DFT results

[r²SCAN+rVV10] NH₄CdPO₄·H₂O [Pnma, #62]: in-plane electron mass = 0.48 m0, density of states effective mass for electrons = 0.50 m0, effective conduction band density of states (300 K) = 8.9e+18 cm⁻³, CB1–CB2 separation = 0.22 eV, effective mass of a hole (m*h) = 3.4 m0, in-plane hole mass = 2.3 m0
[r²SCAN+rVV10] C₇H₈KNO₃ [P2₁/c, #14]: in-plane electron mass = 23 m0, density of states effective mass for electrons = 13 m0, effective conduction band density of states (300 K) = 1.2e+21 cm⁻³, CB1–CB2 separation = 0.00 eV, effective mass of a hole (m*h) = 15 m0, in-plane hole mass = 10 m0
[r²SCAN+rVV10] Ag₂OsCl₄F₂ [C2/m, #12]: in-plane electron mass = 9.5 m0, density of states effective mass for electrons = 6.6 m0, effective conduction band density of states (300 K) = 4.2e+20 cm⁻³, gap to the next-higher conduction band in the same spin channel = 0.00 eV, effective mass of a hole (m*h) = 2.6 m0, in-plane hole mass = 1.8 m0
[r²SCAN+rVV10] PaSBr₃ [C2/m, #12]: in-plane electron mass = 17 m0, density of states effective mass for electrons = 28 m0, effective conduction band density of states (300 K) = 3.7e+21 cm⁻³, CB1–CB2 separation = 0.00 eV, effective mass of a hole (m*h) = 2.2 m0, in-plane hole mass = 1.6 m0
[r²SCAN+rVV10] NaGeAsSe₃ [P2₁/m, #11]: in-plane electron mass = 0.22 m0, density of states effective mass for electrons = 0.47 m0, effective conduction band density of states (300 K) = 8e+18 cm⁻³, CB1–CB2 separation = 0.41 eV, effective mass of a hole (m*h) = 0.57 m0, in-plane hole mass = 0.66 m0
[r²SCAN+rVV10] Ge₄SiS₆ [Cc, #9]: in-plane electron mass = 0.98 m0, density of states effective mass for electrons = 2.3 m0, effective conduction band density of states (300 K) = 9e+19 cm⁻³, CB1–CB2 separation = 0.08 eV, effective mass of a hole (m*h) = 1.6 m0, in-plane hole mass = 1.8 m0
[r²SCAN+U+rVV10] Mn₅SnBr₁₂ [C2/m, #12]: in-plane electron mass = 1.1 m0, density of states effective mass for electrons = 3.5 m0, effective conduction band density of states (300 K) = 1.6e+20 cm⁻³, gap to the next-higher conduction band in the same spin channel = 0.00 eV, energy offset to the CBM of the other spin channel = 0.35 eV, effective mass of a hole (m*h) = 3.8 m0
[r²SCAN+rVV10] monoclinic As2Se3 [P21/c]: in-plane electron mass = 1.2 m0, density of states effective mass for electrons = 2.8 m0, effective conduction band density of states (300 K) = 1.2e+20 cm⁻³, CB1–CB2 separation = 0.00 eV, effective mass of a hole (m*h) = 0.79 m0, in-plane hole mass = 0.66 m0
[r²SCAN+U+rVV10] CdVBr₄ [C2/m, #12]: in-plane electron mass = 0.34 m0, density of states effective mass for electrons = 0.37 m0, effective conduction band density of states (300 K) = 5.7e+18 cm⁻³, gap to the next-higher conduction band in the same spin channel = 0.85 eV, effective mass of a hole (m*h) = 14 m0, in-plane hole mass = 11 m0
[r²SCAN+rVV10] Ac₂SnBr₈ [C2/m, #12]: in-plane electron mass = 0.91 m0, density of states effective mass for electrons = 1.9 m0, effective conduction band density of states (300 K) = 6.5e+19 cm⁻³, CB1–CB2 separation = 0.53 eV, effective mass of a hole (m*h) = 7.5 m0, in-plane hole mass = 5.2 m0
[r²SCAN+rVV10] GaSnON [Pca2₁, #29]: in-plane electron mass = 0.63 m0, density of states effective mass for electrons = 0.89 m0, effective conduction band density of states (300 K) = 2.1e+19 cm⁻³, CB1–CB2 separation = 0.23 eV, effective mass of a hole (m*h) = 0.74 m0, in-plane hole mass = 2.6 m0
[r²SCAN+rVV10] Y₂NBr₃ [C2/m, #12]: in-plane electron mass = 1.4 m0, density of states effective mass for electrons = 1.5 m0, effective conduction band density of states (300 K) = 4.7e+19 cm⁻³, CB1–CB2 separation = 1.29 eV, effective mass of a hole (m*h) = 3.1 m0, in-plane hole mass = 2.1 m0
[r²SCAN+rVV10] LiScCl₄ [P2/m, #10]: in-plane electron mass = 1.3 m0, density of states effective mass for electrons = 7.2 m0, effective conduction band density of states (300 K) = 4.8e+20 cm⁻³, CB1–CB2 separation = 0.88 eV, effective mass of a hole (m*h) = 2.1 m0, in-plane hole mass = 4.0 m0
[r²SCAN+rVV10] NbSeSBr₂ [P-1, #2]: in-plane electron mass = 1.5 m0, density of states effective mass for electrons = 4.3 m0, effective conduction band density of states (300 K) = 2.3e+20 cm⁻³, CB1–CB2 separation = 0.33 eV, effective mass of a hole (m*h) = 2.5 m0, in-plane hole mass = 4.2 m0
[r²SCAN+rVV10] NaCHN₄·H₂O [Pmma, #51]: in-plane electron mass = 2.8 m0, density of states effective mass for electrons = 2.8 m0, effective conduction band density of states (300 K) = 1.2e+20 cm⁻³, CB1–CB2 separation = 0.81 eV, effective mass of a hole (m*h) = 1.8 m0, in-plane hole mass = 2.0 m0
[r²SCAN+rVV10] AgTeF5 [Pnma]: in-plane electron mass = 1.2 m0, density of states effective mass for electrons = 1.2 m0, effective conduction band density of states (300 K) = 3.1e+19 cm⁻³, CB1–CB2 separation = 0.07 eV, effective mass of a hole (m*h) = 9.3 m0, in-plane hole mass = 6.2 m0